With r²SCAN, we obtain for a Ga atom (bonded to 4 O; 3.19 Å from the defect) at an O vacancy (charge +2; the missing O was bonded to 2 In and 1 Ga; nearest metals In at 2.4 Å, Ga at 2.5 Å, In at 2.6 Å, Ga at 3.2 Å and In at 3.4 Å) in reduced-density amorphous InGaZnO₄ (ρ = 5.24 g cm⁻³) (remark: not checked against measurements; a learned potential made the glass; without the cell's charged background, about 0.2 eV higher per unit of positive charge; with the core hole its sign may differ) an initial-state Ga 1s core-level binding energy shift relative to the Ga average in the defect-free film of 0.45 eV and an initial-state contribution to the Ga 1s binding energy shift, referenced to the same atom with no defect present of 0.53 eV.